First-principles data

When Mo2Co3Si4 (space group Imm2) is calculated with PBEsol, the density of states within about 0.2 eV of the Fermi level is 0.776 states/eV per atom. We ran PBEsol on the (10-11) face of alpha-quartz germanium dioxide (space group P3_121) (3.4 Å film) and found that its ionization energy is 7.0 eV. When a neutral Hg monovacancy (V_Hg) in tetragonal silver tetraiodomercurate (35-atom cell, from the pure elements) is calculated with PET-OMat-S+D3(BJ) (machine-learned potential), the formation energy is 1.7 eV. We ran PBEsol on the (010) face of orthorhombic AgSnInSe3 (space group Cmcm) (13.4 Å film) and found that its calculated smallest direct gap is 0.798 eV. When monoclinic Na3LiH4Se4 (space group P2) is calculated with PBEsol, the electron effective mass is 0.35 electron masses. When rhombohedral LaScRu2O6 (space group R3) is calculated with r2SCAN, the density of states within about 0.4 eV of the Fermi level is 0.383 states/eV per atom, the spin polarisation near the Fermi level is -82.13 % and the largest spin moment on one atom is 0.821 μB. When tetragonal ScZr4Cu (space group P4/mmm) is calculated with PET-MAD-S 1.6 (machine-learned potential), the formation energy is 0.0 eV per atom. When the (001) face of K2NiF4-type Sr2CrO4 (12.6 Å film) is calculated with PBEsol, the magnetic moment is 0.3 μB per atom. We ran r2SCAN on the (010) face of monoclinic Pb4SSeTe2 (space group C2/m) (11.0 Å film) and found that its ionization energy is 4.6 eV. When trigonal BaCoO2 (space group P3_121) is calculated with PBEsol, the density of states within about 0.4 eV of the Fermi level is 0.587 states/eV per atom, the spin polarisation near the Fermi level is -85.65 % and the largest spin moment on one atom is 2.273 μB. When a P dopant on a N site (P_N) (site 1 of 4) in monoclinic GeSiN2O (space group Pc) (1 in 16) is calculated with HSE06, the calculated widest gap near the Fermi level is 3.491 eV and the calculated gap between filled and empty levels is 3.491 eV. When Sr substituting for K (site 2 of 2) in K2InBiCl6 (space group R3) (1 in 8) is calculated with DD-r2SCANH, the calculated widest gap near the Fermi level is 1.922 eV, the net spin moment of the cell is 1 μB and the largest spin moment on one atom is 0.424 μB. We ran PBEsol on orthorhombic MnFe6CoB4 (space group Cmm2) and found that its density of states within about 0.4 eV of the Fermi level is 0.944 states/eV per atom, its spin polarisation near the Fermi level is 3.54 % and its largest spin moment on one atom is 1.838 μB. We ran HSE06 on a substitutional Be dopant (Be_Al) in tetragonal Al (aluminum) (space group I4/mmm) (1 in 36) and found that its density of states within about 0.4 eV of the Fermi level is 0.320 states/eV per atom. When a neutral interstitial H atom (H_i) in orthorhombic Pd6CuZn2 (space group Fmmm) (27-atom cell) is calculated with HSE06, the density of states within about 0.4 eV of the Fermi level is 0.270 states/eV per atom. When P substituting for Se in MgZn3Se4 (space group P-43m) (1 in 16) is calculated with HSE06 (remark: doubtful: it includes the strain energy of another functional's geometry), the substitution energy is 2.9 eV. We ran mBEEF on the (110) face of tetragonal MgNbZn2 (space group P4/mmm) (4.1 Å film) and found that its work function is 3.7 eV. When hexagonal AuCu5 (space group P-62m) is calculated with r2SCAN+SOC, the density of states within about 0.2 eV of the Fermi level is 0.304 states/eV per atom. We ran PBEsol on the (100) face of tetragonal YPt3As (space group I4mm) (8.0 Å film) and found that its surface energy is 1.5 J/m². We ran LDA on cubic TaVRuAl (space group F-43m) (remark: doubtful: it includes the strain energy of another functional's geometry) and found that its formation energy is -0.3 eV per atom. We ran SOGGA on a neutral Y vacancy in Y3MnAl3Ge2 (space group P-62m) (27-atom cell) (remark: not the ground state; doubtful) and found that its net spin moment of the cell is 6.808 μB. When an Ag dopant on a Rh site (Ag_Rh) in cubic TaNbMoRh (space group F-43m) (1 in 8) is calculated with PET-OMat-S (machine-learned potential), the substitution energy is 1.9 eV. We ran PBEsol on the (010) surface of In2Ga2P3As (space group Cm) (8.1 Å film) and found that its calculated band gap is 1.5 eV. We ran LDA on Zr2Pt2Ga (space group C2/c) (remark: doubtful: it includes the strain energy of another functional's geometry) and found that its formation energy is -1.0 eV per atom.